PET-MAD-S 1.6 (machine-learned potential) run on CaCd4La in F-43m, no. 216 finished: bulk modulus B = 55 GPa
LDA run on In3GaSe3S in P3m1 finished: bulk modulus B = 31 GPa
MACE-MPA-0 (machine-learned potential) run on MgCdAlGa3S8 in R3m finished: bulk modulus B = 79 GPa
Stillinger-Weber (force field) run on ordered Hg0.5Zn0.5S0.5Se0.5 in R3m, no. 160 finished: bulk modulus B = 71 GPa
PET-OMat-S (machine-learned potential) run on PdPtNi2 in R-3m, no. 166 finished: bulk modulus B = 197 GPa
PBEsol run on ordered HfGe0.5Si0.5O4 in Cmm2, no. 35 finished: bulk modulus B = 234 GPa
PET-MAD-S 1.6+D3(BJ) (machine-learned potential) run on Al3PAsSb in Imm2, no. 44 finished: bulk modulus B = 66 GPa
MACE-MPA-0 (machine-learned potential) run on YInAlN3 in P2_1, no. 4 finished: bulk modulus B = 126 GPa
PET-OMat-S (machine-learned potential) run on ordered Sn0.125Si0.875 in P-4m2, no. 115, using the GeSi7 cell parameters finished: bulk modulus B = 100 GPa
SevenNet-0 (machine-learned potential) run on ordered Ta0.5Nb0.5C in P-6m2, no. 187 finished: bulk modulus B = 239 GPa
SevenNet-l3i5 (machine-learned potential) run on ordered NaTa0.5Nb0.5O3 in Pm, no. 6 finished: bulk modulus B = 151 GPa
PET-OMat-S+D3(BJ) (machine-learned potential) run on Zn2GeP2Br2 in C2 finished: bulk modulus B = 29 GPa